Simulation summary

## amorphous Ga-Zn-O with Ga:Zn = 1:2, O atom (bonded to 1 Ga and 3 Zn; 3.48 Å from the defect) at an O vacancy holding two H (charge 0; as two H on metals; the missing O was bonded to 1 Ga and 3 Zn; nearest metals Zn at 2.0 Å, Ga at 2.2 Å, Zn at 2.3 Å, Zn at 2.3 Å and Ga at 3.3 Å)
HSE06 on r2SCAN geometries results
remark: such values missed their lab check; a learned potential made the glass
electric quadrupole coupling constant C_Q of the O-17 nucleus: 3.49 MHz

## an O vacancy in amorphous Ga-Sn-Zn oxide (Ga:Sn:Zn = 1:2:4), mean over sites, Fermi level at the conduction band minimum, against ½O2
HSE06 (relaxed in HSE06) results
remark: a learned potential made the glass; not checked against measurements; some of its traps are shallow in r2SCAN, and may ionise in a larger cell
energy required to form the defect in charge state 0: 3.38 eV

## amorphous In-Ga-O with In:Ga = 3:1, O atom (bonded to 2 In and 1 Ga; 3.78 Å from the defect) at an O vacancy (charge 0; the missing O was bonded to 3 In and 1 Ga; nearest metals In at 1.7 Å, In at 2.0 Å, Ga at 2.4 Å, In at 2.7 Å and In at 3.6 Å)
HSE06 on r2SCAN geometries results
remark: such values missed their lab check; a learned potential made the glass
electric quadrupole coupling constant C_Q of the O-17 nucleus: 5.95 MHz

## 4H-SiC (space group P63mc), Ge on Si's site next to O on C's site, 4H polytype, charge +1, spin 1/2, on the hexagonal site of C and the quasi-cubic site of Si, about Cs symmetry, nucleus: Ge with 3 C at 1.93 Å, part of the defect and with the most spin
HSE06 results
nuclear quadrupole coupling constant C_Q of ⁷³Ge: -32.7 MHz
asymmetry of the EFG tensor: 0.03
∫(ρ↑ − ρ↓) dV over the atom's Voronoi cell: 0.431 electrons
s-orbital spin population in the atom's PAW sphere: 0.062 electrons
net p-electron spin within the atom's projector augmented-wave sphere: 0.251 electrons
d-orbital spin population in the atom's PAW sphere: -0.002 electrons

## pristine Ir(111), band of the bend of CH bonded to two C and Ir (mixed with the C-C stretch of CH bonded to two C and Ir; the highest in wavenumber of 5 such; 2 modes per cell) at the reacting site after the step RuCp2 → Ru(C5H5)* + C5H5*, cell area 1.0 nm²
r2SCAN+rVV10 results
remark: not checked against measurements; the product may have lower forms
I_IR per cell (E ⊥ surface): 0.1 km/mol

## HfO2 (space group Pca2_1), H interstitial paired with O-site N, charge +1, spin 1/2, on the O site with 3 Hf at a mean 2.10 Å, about C1 symmetry, nucleus: O with 3 Hf at 2.05 to 2.14 Å, 2.88 Å from the atom with the most spin
r2SCAN on HSE06 geometries results
remark: this charge is never the stable one; the electron may be partly the host's own
nuclear quadrupole coupling constant of ¹⁷O: 1.19 MHz
∫(ρ↑ − ρ↓) dV over the atom's Voronoi cell: 0.029 electrons

## regular Si atom (as a self-trapping site) near the interface of SiO2 on Si3N4, 0.8 Å deep in the a-SiO2 layer measured from interface 2, bonded to 1 N and 3 O
HSE06 results
remark: one site in one model; one charge is only metastable; this method missed its lab check
unrelaxed trap level (-1 → 0, initial-state geometry) above the valence band top of amorphous Si3N4: 2.09 eV
energy gained by relaxing the defect in charge state 0 from the geometry of charge state -1: 2.57 eV
configuration coordinate displacement ΔQ for the 0/-1 transition: 5.2 amu^½ Å

## AlN(10-10) facet whose top Al atoms each carry one NH2 and whose top N atoms each carry one H, etch step *Al + *NH2 + HF(g) + NH3(g) → *Al-F + NH3(g) + NH3(g) (HF turning NH2 into NH3, with NH3 as the proton's relay), 0.93 nm² surface cell
r2SCAN+rVV10 results
remark: the saddle covers only a later part of the step
zero-point correction to the activation barrier (from the start of the path): 0.06 eV
zero-point vibrational energy (ZPVE) contribution to the transition state energy relative to isolated reactants: 0.23 eV